Crystal  Case  Method  Result
gaseous SeMe(SH)  name: methyl(sulfanyl)selenium  ωB97M-V//ωB97X-D3(BJ)  Se 4p contribution to the orbital from which the electron is removed in vertical ionisation 88 %; H 1s contribution to the orbital from which the electron is removed in vertical ionisation 6 %; RMS radius of the vertically ionized orbital 1.6 angstrom
gaseous SeH  name: selenium monohydride  ωB97M-V//ωB97X-D3(BJ)  Se 4p contribution to the orbital from which the electron is removed in vertical ionisation 100 %; RMS radius of the vertically ionized orbital 1.4 angstrom
gaseous SeH(SiMe3)  name: hydrido(trimethylsilyl)selenium  ωB97M-V//ωB97X-D3(BJ)  Se 4p contribution to the orbital from which the electron is removed in vertical ionisation 91 %; C 2p contribution to the orbital from which the electron is removed in vertical ionisation 6 %; RMS radius of the vertically ionized orbital 1.6 angstrom
gaseous Se(vinyl)  name: vinylselenium  ωB97M-V//ωB97X-D3(BJ)  Se 4p contribution to the orbital from which the electron is removed in vertical ionisation 96 %; RMS radius of the vertically ionized orbital 1.4 angstrom
gaseous Se(SiH3)Cl  name: chloro(silyl)selenium  ωB97M-V//ωB97X-D3(BJ)  Se 4p contribution to the orbital from which the electron is removed in vertical ionisation 77 %; Cl 3p contribution to the orbital from which the electron is removed in vertical ionisation 17 %; H 1s contribution to the orbital from which the electron is removed in vertical ionisation 5 %; RMS radius of the vertically ionized orbital 1.7 angstrom
gaseous SeCl(OEt)  name: chloro(ethoxo)selenium  ωB97M-V//ωB97X-D3(BJ)  Se 4p contribution to the orbital from which the electron is removed in vertical ionisation 76 %; Cl 3p contribution to the orbital from which the electron is removed in vertical ionisation 16 %; O 2p contribution to the orbital from which the electron is removed in vertical ionisation 6 %; RMS radius of the vertically ionized orbital 1.6 angstrom
gaseous SeF3  name: selenium trifluoride  ωB97M-V//ωB97X-D3(BJ)  Se 4p contribution to the orbital from which the electron is removed in vertical ionisation 66 %; F 2p contribution to the orbital from which the electron is removed in vertical ionisation 32 %; RMS radius of the vertically ionized orbital 1.5 angstrom
gaseous SeO  name: selenium monoxide  ωB97M-V//ωB97X-D3(BJ)  Se 4p contribution to the orbital from which the electron is removed in vertical ionisation 66 %; O 2p contribution to the orbital from which the electron is removed in vertical ionisation 32 %; RMS radius of the vertically ionized orbital 1.4 angstrom